DFT results

GGA-PBE gives ZnPbMg2Te4 (space group R3m) (on the lattice of Mg2HgZnTe4) an effective mass of electrons of 0.19 mₑ.
WC gives Mg3Zn5O8 (space group Pm) (+1% biaxial strain in the (001) plane) a volume per atom of 12.4 Å³/atom.